amorphous InGaZnO4 with a low mass density of 5.53 g cm⁻³, O atom (bonded to 1 In and 2 Zn; 2.63 Å from the defect) at interstitial H (charge -1; as H on metal; nearest metals Ga at 1.7 Å, Zn at 1.8 Å, Zn at 2.1 Å, Zn at 3.3 Å and Ga at 3.7 Å) by LAK on r2SCAN geometries (remark: such values missed their lab check; a learned potential made the glass; usually not the lowest form at this charge; includes a lasting rearrangement of the glass) => ¹⁷O quadrupolar coupling constant C_Q 3.76 MHz
a-InGaZnO (In:Ga:Zn = 1:3:6), O atom (bonded to 2 Ga and 1 Zn; 3.00 Å from the defect) at an O vacancy (charge 0; the missing O was bonded to 1 Ga and 3 Zn; nearest metals Zn at 2.1 Å, Zn at 2.1 Å, Zn at 2.5 Å, Ga at 2.6 Å and Ga at 3.1 Å) by DFT (r2SCAN) (remark: such values missed their lab check; a learned potential made the glass) => ¹⁷O quadrupolar coupling constant C_Q 5.20 MHz, quadrupolar asymmetry 0.21
amorphous In-Ga-Zn oxide (In:Ga:Zn = 4:2:3), O atom (bonded to 2 In, 1 Ga and 1 Zn; 3.19 Å from the defect) at an O vacancy (charge +2; the missing O was bonded to 2 In, 1 Ga and 1 Zn; nearest metals Zn at 1.8 Å, Ga at 2.5 Å, In at 2.6 Å, In at 2.7 Å and Zn at 3.5 Å) by LAK on r2SCAN geometries (remark: such values missed their lab check; a learned potential made the glass; the structure isn't a minimum in HSE06) => ¹⁷O quadrupolar coupling constant C_Q -1.44 MHz
a-InGaZnO (In:Ga:Zn = 5:1:6), O atom (bonded to 4 In; 2.27 Å from the defect) at an O vacancy holding one H (charge -1; as H on metal; the missing O was bonded to 4 In; nearest metals In at 1.7 Å, In at 2.2 Å, In at 2.3 Å, In at 2.6 Å and In at 3.7 Å) by DFT (r2SCAN) (remark: such values missed their lab check; a learned potential made the glass; it may ionize in a larger cell; metals trap two of the electrons, and in HSE06 such forms are almost never as stable as charge +1) => ¹⁷O quadrupolar coupling constant C_Q -2.00 MHz, quadrupolar asymmetry 0.60